When C₂H₆/C54-TiSi₂(131) (Si/Ti-terminated, axis convention a < b < c) is calculated with rev-vdW-DF2 (remark: this method missed its lab check), the adsorption energy (negative values indicate binding) is -0.59 eV and the E_f (vs. CH₄(g), H₂(g)) is 0.13 eV.